Computed values

We ran r2SCAN meta-GGA on GeSe6Sn2 [P-31m] and found that its electron effective mass m* is 0.28 m0. When PdPt3Si3SnTi4 [R3m] is calculated with DFT (PBEsol), the electron effective mass m* is 0.58 m0. When CsRbBrI [I4/mmm] is calculated with revPBE, the electron effective mass m* is 0.35 m0. We ran DFT (PBE) on Al2LaO6Y [R32] and found that its electron effective mass m* is 1.45 m0. When BaPbTi2O6 [I4mm] is calculated with r2SCAN+rVV10 (remark: doubtful), the electron effective mass m* is 0.74 m0. When ordered Mg0.2Cd0.8Se0.6Te0.4 [R3m] is calculated with DFT (PBE), the electron effective mass m* is 0.08 m0. When ordered GeS0.5Te0.25Se0.25 [Cm] is calculated with DFT-LDA, the electron effective mass m* is 0.22 m0. We ran vdW-DF2 on GeSi9Sn2 [Fmm2] and found that its electron effective mass m* is 0.19 m0.